{"formula": "AlNi5Re", "sg": "P4/mmm", "xc": "PBEsol+DMFT", "long-time d-shell moment in the paramagnet (maximum over sites) [μB]": 0.094, "largest instantaneous d-electron local moment [μB]": 1.057, "mass enhancement m*/m": 1.235}
{"formula": "ordered In0.8Ga0.2N", "sg": "I-4", "case": "+1.2% biaxial strain parallel to (001)", "xc": "r2SCAN", "unit-cell edge length a [Å]": 7.826, "c lattice constant [Å]": 4.825, "density [g/cc]": 6.732, "⟨d_NN⟩ [Å]": 2.063, "minimum first-shell distance around N [Å]": 1.970, "largest N–ligand distance in the first coordination shell [Å]": 2.174}
{"formula": "Sr2Fe2O5", "sg": "Pbcm", "case": "+1.6% uniaxial strain along [010]", "xc": "r2SCAN", "density of states within about 0.4 eV of the Fermi energy [states/eV per atom]": 0.186, "spin polarization P close to the Fermi level [%]": -71.68, "largest local magnetic moment (spin contribution) [μB]": 3.884, "strain energy [meV/atom]": 0.475, "uniaxial tensile stress (negative in compression) [GPa]": 0.724, "expt.": "unstrained Sr2Fe2O5 (Pnma): ordered moment = 4.5 μB (for Fe, 77 K)"}
{"formula": "YLuH2O2S2", "sg": "Pm", "case": "+2.4% biaxial strain in the (001) plane, other dimensions held", "xc": "PET-OMAD-S (machine-learned potential)", "strain energy [meV/atom]": 7.593, "mean biaxial stress (tension positive) [GPa]": 3.340}
{"formula": "ScIrAl", "sg": "P-62m", "xc": "PET-OMat-S (machine-learned potential)", "remark": "doubtful: it relaxed to a cell whose proportions differ from the given one's by over 8%", "Hill-averaged shear modulus G_H [GPa]": 24.65, "isotropic Young's modulus in the Voigt–Reuss–Hill (VRH) scheme [GPa]": 69.67, "elastic constant C11 [GPa]": 155.9, "elastic constant C12 [GPa]": 118.3, "elastic constant C13 [GPa]": 126.7, "elastic constant C33 [GPa]": 150.4}
{"formula": "C4H4N6Te5", "sg": "P21/c", "xc": "r2SCAN+D3(BJ)", "formation enthalpy [eV atom⁻¹]": 0.1}
{"formula": "In6GaP6Sb", "sg": "R3m", "xc": "AM05", "remark": "doubtful: it includes the strain energy of another functional's geometry", "formation enthalpy [eV atom⁻¹]": -0.2}
{"formula": "ordered Ag2Al0.5Ga0.5", "sg": "Pmc21", "xc": "r2SCAN", "formation enthalpy [eV atom⁻¹]": 0.0}
{"formula": "SnHfS3Te", "sg": "P3m1", "xc": "rev-vdW-DF2", "volume per atom [A^3/atom]": 25}
{"formula": "Ga2ScY3Se6", "sg": "Cm", "xc": "HSE06", "calculated band-gap energy [eV]": 0.0}
{"formula": "ordered In0.5Ga0.5As", "sg": "R-3m", "case": "+1.5% biaxial strain parallel to (11-20)", "xc": "PBEsol", "density of states within about 0.2 eV of the Fermi energy [states/eV per atom]": 0.540, "average Fermi velocity [10⁵ m/s]": 7.760}
{"formula": "AlPt2CaSi", "sg": "P4/nmm", "xc": "PET-MAD-S 1.6 (machine-learned potential)", "formation enthalpy [eV atom⁻¹]": -1.1}